Formula	Symmetry	Theory	Formation energy [eV per atom]
Cs4KBr5	R-3m	r2SCAN+rVV10	-2.02